Simulation summary

| Compound | Space group | Method | Remark | Energy of formation [eV per atom] | experiment |
|---|---|---|---|---|---|
| Ga2AlBN4 | Cm | r2SCAN+rVV10 | - | -0.88 | - |
| Sc2NbCo5B2 | #127 | DFT-PBE | - | -0.48 | - |
| In3GaSe4 | Cmmm | DFT-PBE | doubtful: it includes the strain energy of another functional's geometry | -0.40 | - |
| PtCuAl4 | #65 | DFT-PBE | - | -0.33 | - |
| LiBiSn2O6 | #146 | DFT-r2SCAN | doubtful: it includes the strain energy of another functional's geometry | -1.78 | - |
| Zr6FeTe2 | #189 | rSCAN | doubtful: it includes the strain energy of another functional's geometry | -0.55 | - |
| PtNi3Ga4 | R3 | DFT (LDA) | doubtful: it includes the strain energy of another functional's geometry | -0.48 | - |
| AgGaSeS | #24 | LAK | - | -0.67 | - |
| YGa3O6 | #146 | SevenNet-l3i5 (machine-learned potential) | - | -2.20 | - |
| Ta4CN3 | #164 | MACE-MPA-0 (machine-learned potential) | - | -0.90 | - |
| NaAgSe | #129 | DFT-PBEsol | - | -0.60 | - |
| Ho2Ni12P7 | #174 | DFT-PBE | - | -0.78 | - |
| ilmenite NiTiO3 | #148 | DFT-PBEsol | doubtful: it includes the strain energy of another functional's geometry | -2.10 | formation enthalpy -1201 kJ/mol (298 K) |
| ordered Sn0.5Ge0.5 | #186 | DFT (LDA) | doubtful: it includes the strain energy of another functional's geometry | 0.05 | - |
| TaN | #194 | DFT (LDA) | doubtful: it includes the strain energy of another functional's geometry | -1.46 | TaN (phase not stated): formation enthalpy -243.3 kJ/mol (298 K) |
| K3SI | #146 | PBE+D3(BJ) | - | -1.33 | - |